Calculated properties

DFT-HSE06 gives the Sc–C complex (ScZr–CO) in monoclinic zirconium oxide (charge 0, spin 1/2, on the O site with 3 Zr at a mean 2.09 Å, about C1 symmetry, nucleus: Zr with 6 O at 2.11 to 2.29 Å and 1 C at 2.22 Å, 2.22 Å from the atom with the most spin) (remark: this charge is never the stable one; the isotropic part is numerically unsure by about 3 MHz; the isotropic part lacks core polarization) a ⁹¹Zr Fermi contact term A$_{iso}$ of -20.6 MHz.
DFT-HSE06 predicts that O on As's site next to Se on As's site in zinc-blende GaAs (F-43m) (charge +1, spin 1/2, about Cs symmetry, nucleus: As with 4 Ga at 2.44 to 2.46 Å, 2.46 Å from the atom with the most spin, mean of 2 alike) (remark: this charge is never the stable one; the isotropic part lacks core polarization; in a test radical the isotropic part was over 25% off the all-electron value) has a principal HFCC A(⁷⁵As), smallest in magnitude of 83.4 MHz, a ⁷⁵As hyperfine principal component A$_{2}$ (ordered by magnitude) of 87.7 MHz and an arsenic-75 hyperfine tensor eigenvalue with the largest absolute value of 169 MHz.
LAK on r2SCAN geometries gives an O atom (bonded to 1 Ga and 2 Zn; 2.64 Å from the defect) at an O vacancy with one H 2.2 Å away (charge -1; as H on metal; the missing O was bonded to 2 In and 1 Ga; the metals nearest to the vacant site are In at 1.4 Å, In at 1.9 Å, Ga at 2.9 Å, Zn at 3.0 Å and Ga at 3.1 Å) in reduced-density amorphous InGaZnO$_{4}$ (ρ = 5.53 g cm⁻³) (remark: such values missed their lab check; a learned potential made the glass; it may ionize in a larger cell; metals trap two of the electrons, and in HSE06 such forms are almost never as stable as charge +1) a ¹⁷O NMR quadrupolar coupling parameter C_Q of 4.73 MHz.
r2SCAN on HSE06 geometries gives an Ir interstitial (Ir$_{i}$) in β-trisilicon tetranitride (charge -2, spin 1/2, about C3h symmetry, nucleus: Si with 4 N at 1.71 to 1.74 Å, 3.98 Å from the atom with the most spin, mean of 6 alike) (remark: this charge is never the stable one; the isotropic part lacks core polarization) an isotropic hyperfine constant a(²⁹Si) of 1.08 MHz and an axial spin-dipolar term b of the ²⁹Si A-tensor (A∥ = a$_{iso}$ + 2b) of -0.34 MHz.
rev-vdW-DF2 predicts that the band of the antisymmetric Ru-C stretch of CH bonded to two C and Ru (mixed with the skeletal bend at C bonded to three C and Ru; skeletal bend at CH bonded to two C and Ru; the lower in wavenumber of 2 such; one mode per cell) at the reacting site after the step Ru(EtCp)2 → C14H17Ru* + H* (Ru(EtCp)2 dissociates at a C-H bond of an ethyl's CH3) on Ir(111), with a quarter layer of O in fcc hollows (2×2) (1.0 nm² cell) (remark: the product may have lower forms) has an average interatomic distance in the bonds that stretch of 2.187 Å.
RPBE//rev-vdW-DF2 gives C$_{2}$H$_{5}$_ads → C$_{2}$H$_{4}$_ads + H_ads on aluminum-terminated NiAl(100) (remark: not checked against measurements) a reaction energy with each species adsorbed separately of -0.24 eV.
optB88-vdW on rev-vdW-DF2 geometries gives an ordered monolayer of the phosphonic acid C8H19O3P (R-PO(OH)2 → RPO3H* + ½ H2, R = octyl) on bare Nb(110) (4.34 molecules per nm², 1 per cell) (remark: this kind of calculation missed its lab check; such changes were mostly too negative; noisy by about 0.05 eV) a work function shift ΔΦ on coating of -2.30 eV.
DFT-r2SCAN gives Zn diffusion along the coincidence-site-lattice interface between Ru(0001) and Ti-terminated TiN(111) (near-coincidence 16:13 cell, rotated through 13.9°, TiN layer under 0.3% and 0.3% in-plane strain) (remark: this method missed its lab check; an idealized interface) an energy of substitutional Zn relative to the lowest-energy Zn configuration there of 0.00 eV and an energy difference between the substitutional Zn–vacancy pair on Ru sites and the most stable state of Zn there of 1.50 eV.
rev-vdW-DF2 predicts that the band of the N-C stretch of CH2 bonded to C and N (mixed with the C-C stretch of CH3 bonded to C; 2 modes per cell) at the reacting site after the step O-H* + Hf(NEtMe)4 → O-Hf(NEtMe)3* + HNEtMe on a-SiO$_{2}$ terminated by OH at an areal density of 4.1 nm⁻² (supercell cross-section 1.5 nm²) (remark: such values missed their lab check in r2SCAN+rVV10; one small patch, and a learned potential made the glass; the product may have lower forms) has a harmonic band position averaged over modes with intensities as weights of 861 cm⁻¹.
DFT-HSE06 gives O vacancy close to the Ge(111)/GeO$_{2}$ interface (z = 2.3 Å into a-GeO$_{2}$ (z = 0 at interface 1), bonding neighbors: 2 Ge) (remark: one site in one model) a total spin moment in charge state 0 of 0.00 μ_B and a closest Ge–Ge distance across the vacancy at charge 0 of 2.53 Å.
CCSD(T)//ωB97X-D3(BJ) gives MoH(O)$_{2}$Cl + SiH$_{4}$ → MoH$_{2}$(O)$_{2}$ + SiH$_{3}$Cl (gas-phase ligand exchange) (remark: not checked against measurements) a heat of reaction ΔH at 298 K of 69.3 kJ mol⁻¹.
DFT-HSE06 gives interstitial H (charge 0; as H on metal; nearest metals Zn at 1.7 Å, Zn at 1.7 Å, Zn at 2.6 Å, Zn at 2.8 Å and Zn at 3.1 Å) in a-InGaZnO (In:Ga:Zn = 2:1:3) (remark: not checked against measurements; a learned potential made the glass) a ½[ε(q+1/q) − ε(q/q−1)], positive if this form is never stable, counting only the hydride at -1 of 2.55 eV.
rev-vdW-DF2 gives an ordered monolayer of the carboxylic acid C12H24O3 (R-COOH → RCOO* + ½ H2, R = 11-hydroxyundecyl) on adsorbate-free Co(0001) surface (molecules packed at 3.81 per nm², 1 to a cell) (remark: not checked against measurements) a ΔE$_{rxn}$ per molecule (vs uncoated surface + gas, negative if favourable) of -1.92 eV, an energy change per unit area on reaction of the gas with the uncoated surface (negative if energy is released) of -7.3 eV/nm² and a φ (uncoated substrate) of 5.22 eV.
DFT-r2SCAN gives Ga-site Cd (CdGa) in alpha-gallia (remark: this charge state isn't settled) a cadmium Bader net charge at a total defect charge of +1 of 1.47 e and a cadmium Bader net charge at a total defect charge of -1 of 1.31 e.
LAK on r2SCAN geometries predicts that a Zn atom (bonded to 4 O; 2.74 Å from the defect) at an O vacancy holding one H (charge +1; as H on metal; the missing O was bonded to 1 In and 3 Zn; nearest metals Zn at 1.7 Å, In at 1.9 Å, Zn at 2.2 Å, Zn at 2.7 Å and In at 3.3 Å) in amorphous In-Zn-O with In:Zn = 1:2 (remark: such values missed their lab check; a learned potential made the glass) has a ⁶⁷Zn C_Q of 26.1 MHz.
r2SCAN+rVV10 gives an N atom (in C4H13HfN2O; bonded to 2 C and Hf; one of 2 alike) of the adsorbed product of the step O-Hf(NMe2)3* + H2O → O-Hf(NMe2)2(OH)* + HNMe2 (earlier: Hf(NMe2)4 binds at O-H and loses NMe2 as HNMe2) on hydroxylated monoclinic HfO$_{2}$ (001) facet with 7.6 μ-OH groups per nm² (adsorption density 0.95 nm⁻²) (remark: the product may have lower forms) a length of the shortest nitrogen–carbon bond of 1.44 Å, a max. N-C bond distance of 1.45 Å, a d_N-Hf of 2.06 Å and a height z (z = 0 at the top heavy atom of the adsorbate-free surface) of 2.7 Å.
ωB97M-V//ωB97X-D3(BJ) gives gaseous Mn(CH3CH2O)Cp a 2S + 1 of the lowest-energy spin state of 6.
PBEsol with a finer k-mesh on r2SCAN+rVV10 geometries predicts that the TiN/o-HfO$_{2}$/TiN stack in short circuit ((001)-oriented Pca2_1 film, Ti-terminated (111) electrodes) (8 cation planes thick, rock-salt TiN strained to fit the film, abrupt single-domain model, polarization counted from cubic fluorite, with 1/2 O removed for each outermost cation at its top interface, polarized toward the top interface) (remark: the same calculation in HSE06 missed its lab check; electrons in the film probably pin an interface's barrier) has an electron Schottky barrier height with polarization pointing away from the interface of 0.84 eV, a Schottky barrier for electrons Φ$_{Bn}$ (P toward the contact) of 0.35 eV, a hole Schottky barrier height with polarization pointing away from the interface of 3.50 eV and a hole Schottky barrier height with polarization pointing toward the interface of 3.99 eV.
PW6B95-D3(BJ)//ωB97X-D3(BJ) predicts that the reaction of Al(NH$_{2}$)$_{2}$Cl with NH$_{3}$ to form Al(NH$_{2}$)$_{3}$ and HCl in the gas phase has a heat of reaction ΔH at 298 K of 81.9 kJ mol⁻¹.
harmonic transition-state theory on r2SCAN+rVV10//rev-vdW-DF2 predicts that the reaction RuCp2* → Ru(Cp)* + (Cp)* on Ru(0001) precovered with 7.5 CO per nm² (cell cross-section 1.59 nm^2) (remark: the same calculation in rev-vdW-DF2 missed its lab check on clean surfaces' barriers; any barrier to entering the layer is left out; DFT didn't follow the whole path; may be too fast, as any rise to the separated fragments isn't counted) has a log10 γ (reaction probability per gas-phase collision with the surface, no blocking by the layer, 300 °C) of 0.0.
LAK on r2SCAN geometries predicts that an O atom (bonded to 2 In and 1 Ga; 3.47 Å from the defect) at interstitial H (charge +1; as a hydroxyl; nearest metals In at 2.3 Å, In at 2.6 Å, In at 2.7 Å, In at 2.9 Å and In at 3.3 Å) in a-InGaZnO (In:Ga:Zn = 3:1:1) (remark: such values missed their lab check; a learned potential made the glass; includes a lasting rearrangement of the glass) has a ¹⁷O NMR quadrupolar coupling parameter C_Q of 4.46 MHz.
rev-vdW-DF2 predicts that the reaction ZrCpCl3* + SiI3* → ZrCpCl2* + SiClI3* on Si-terminated ZrSi2(021) (axes c < a < b) (remark: the saddle has no imaginary mode on a rigid slab; close to its periodic image, so may depend on the cell's size; a lower path, on which other bonds change too, may exist) has a d$_{TS}$(Zr-Cl), breaking bond of 3.52 Å, a Cl–Si distance in the transition state, forming bond of 2.30 Å, a net atomic Bader charges summed over the adsorbate in the transition state of -0.63 e and a ΔE$_{ZPE}$‡ for the forward reaction of -0.01 eV.
DFT-HSE06 gives a C interstitial (C$_{i}$) in hafnium zirconate (#2) (ordered phase of the alloy) (remark: a lower state may be missing; the host's gap may be too narrow; this method missed its lab check) an E(0/2−) - E$_{VBM}$ of 3.66 eV and an E$_{CBM}$ - E(0/2−) of 1.79 eV.
HSE06 ΔSCF on r2SCAN+rVV10 geometries gives an F atom (bonded to Cl, and to Ti of the surface; one of 2 alike) of intact adsorbed ClF3 on bare (101) surface of anatase TiO$_{2}$ (adsorption density 0.86 nm⁻²) (remark: its lab check passed, but had no case like this; at best metastable, as a reacted form is lower; less sure, as electrons probably drifted into a level that the hole pulls down) a binding energy E$_{b}$ of the fluorine 1s level with respect to the vacuum level of the surface without adsorbates (calibrated to one measured line) of 690.55 eV.
DFT-HSE06 gives Ca/Mo co-substituted Pca2₁ ZrO$_{2}$ (Ca on 6.25% of cation sites, Mo on 6.25% of cation sites) (stress-free, one Zr$_{28}$Ca$_{2}$Mo$_{2}$O$_{64}$ SQS, monodomain, 1 = long axis, 3 = polarization direction with fluorite as the nonpolar reference) (remark: not checked against measurements) a clamped-film piezoelectric coefficient d33,f along c of -6.48 pm/V.
DFT-HSE06 predicts that Y-site Bi (BiY) in cubic yttrium(III) oxide (#206) (Y site, CN = 6 (O), d$_{avg}$ = 2.28 Å, M = 1 μB (q = -1), 0 μB (q = -2), metastable at q = -2) (remark: one charge is never the lowest (negative U); the host also self-traps holes; such energies were too low in their lab check) has a vertical optical emission energy, defect to valence band, charge -2 before capture of 3.34 eV.
ωB97M-V/SMD//B3LYP-D4 predicts that the aqueous cleavage of the B-O bond of BF2-OSi(OH)3 (a cluster model of borosilicate glass) by H2PO4⁻ (3 further explicit waters, etchant at 1 mol/L, associative path) (remark: this method missed its lab check; the change with temperature is unreliable; rough, as its top isn't a saddle) has an effective activation Gibbs energy at 80 °C (maximum rise above the lowest preceding minimum, reactants included) of 71.7 kJ mol⁻¹, a common logarithm of the transition-state theory (TST) rate per bond per second in 1 molar etchant at 80 °C of 2.3, an effective activation Gibbs energy at 160 °C (maximum rise above the lowest preceding minimum, reactants included) of 71.0 kJ mol⁻¹ and a common logarithm of the transition-state theory (TST) rate per bond per second in 1 molar etchant at 160 °C of 4.4.
LAK ΔSCF on r2SCAN geometries gives a Ga atom (neighbours O at 1.77, 1.80 and 1.82 Å; nearest metal Zn at 3.12 Å; 2.39 Å from the defect) at an O vacancy (charge +2; the missing O was bonded to 1 In, 1 Ga and 1 Zn; nearest metals Ga at 2.4 Å, Zn at 2.6 Å, In at 2.6 Å, Ga at 2.8 Å and Ga at 2.9 Å) in a-InGaZnO (In:Ga:Zn = 1:4:1) (remark: not checked against measurements; a learned potential made the glass; without the cell's charged background, about 0.2 eV higher per unit of positive charge) a Ga 2p chemical shift in binding energy, referenced to the average of all Ga sites in the defect-free film of 1.34 eV.
LC-ωPBE-D3(BJ)/SMD//B3LYP-D4 with no outer waters predicts that the aqueous conversion of [Ce(C2O4)2(H2O)5] (capped square antiprismatic, singlet, ligand bound by 4 carboxyl O) to [Ce(C2O4)2(H2O)4] (square antiprismatic, singlet, ligand bound by 4 carboxyl O) (balanced by liquid water; ligand, in any protonation state: oxalate) (remark: not checked against measurements) has a standard free energy change ΔG° at 25 °C of -11.8 kJ mol⁻¹.
DFT-r2SCAN predicts that Ti substituting for In at the In core of a 30° Shockley partial in indium(III) phosphide (#216) (Burgers vector 1/6⟨112⟩, line along ⟨110⟩, glide plane (111), core structure: glide set, with its core atoms paired along the line, one defect per 16.7 Å of line) has a nearest-neighbour distance of Ti in the bulk, charge state 0 of 2.46 Å, a Löwdin charge of Ti in the bulk, charge state 0 of 0.94 e, a Hirshfeld magnetic moment of Ti in the bulk in charge state 0 of 0.85 μ_B and a ΔV$_{rel}$ (bulk, q = 0) of -6.0 Å^3.
DFT-r2SCAN gives Al_Si at the Σ3 (112)[1$\bar{1}$0] STGB in fluorite-structured CoSi$_{2}$ (Si substitutional site, 1.0 Å off the boundary plane, 1 solute/1.04 nm²) (remark: not checked against measurements) an E$_{seg}$ vs. substitutional solute in bulk CoSi$_{2}$ (E$_{seg}$ < 0: segregation favored) of -0.23 eV.
G0W0@ωB97X-D3(BJ)//ωB97X-D3(BJ) predicts that gaseous TeCl(NH2) (name: amidochlorotellurium) (remark: not checked against measurements) has an E$_{B}$ of occupied level 2 (numbered from the HOMO, degenerate levels grouped) of 10.7 eV, an E$_{B}$ of occupied level 3 (numbered from the HOMO, degenerate levels grouped) of 11.5 eV, an E$_{B}$ of occupied level 4 (numbered from the HOMO, degenerate levels grouped) of 12.0 eV, an E$_{B}$ of occupied level 5 (numbered from the HOMO, degenerate levels grouped) of 12.7 eV, an E$_{B}$ of occupied level 6 (numbered from the HOMO, degenerate levels grouped) of 14.5 eV and an E$_{B}$ of occupied level 7 (numbered from the HOMO, degenerate levels grouped) of 17.4 eV.